Simulation summary

Calculations on S on N's site next to a vacancy of Ga in wurtzite GaN (space group P63mc) (charge -1, spin 1/2, about C1 symmetry, nucleus: Ga with 4 N at 1.94 to 1.95 Å, 4.73 Å from the atom with the most spin) with r2SCAN on HSE06 geometries yield a nuclear quadrupole coupling constant (NQCC) of gallium-69 of -1.97 MHz and a local spin population from Voronoi analysis of 0.003 electrons.
With HSE06, we obtain for the (V_{O} + Li_{Ga}) complex in beta-Ga2O3 (space group C2/m, no. 12) (charge +2, spin 1, on the Ga site with 4 O at a mean 1.84 Å and the O site with 3 Ga at a mean 1.91 Å, about Cs symmetry, nucleus: Ga with 4 O at 1.83 to 1.87 Å, 3.31 Å from the atom with the most spin, mean of 2 alike) a nuclear quadrupole coupling constant (NQCC) of gallium-69 of 18.0 MHz, an electric field gradient asymmetry parameter of 0.72, a local spin population from Voronoi analysis of -0.002 electrons, a s-projected spin magnetization within the atom's PAW sphere of -0.001 electrons, an atomic p spin population ρp (PAW sphere) of -0.002 electrons and an integrated d spin density inside the atomic PAW sphere of 0.001 electrons.